formula & space group & case & functional & remark & shortest Si-Si distance (among the unstrained crystal's neighbours, at the highest stress) [Å] & longest Si-Si distance (among the unstrained crystal's neighbours, at the highest stress) [Å] & shortest Co-Si distance (among the unstrained crystal's neighbours, at the highest stress) [Å] & longest Co-Si distance (among the unstrained crystal's neighbours, at the highest stress) [Å] \\
\hline
CoSi2 & Fm-3m & fluorite-type structure, in shear on (110) along [1-10], other stresses relaxed & r²SCAN & past the first instability in r2SCAN & 2.3 & 3.57 & 2.34 & 2.57 \\